DFT results

Task: estimate the r²SCAN+U result for CrO4V in Imma.
Answer: mean Cr Bader volume 7.6 Å³, mean V Bader volume 6.6 Å³ and mean O Bader volume 11.6 Å³

Task: estimate the r²SCAN+rVV10 shifted to the HSE06 gap result for AmCl4 in P-1.
Answer: n (λ = 589 nm, E at 6° to b) 1.80, refractive index (589 nm, nearly ⊥ ab plane) 1.89 and principal refractive index at 589 nm (24° from a) 2.20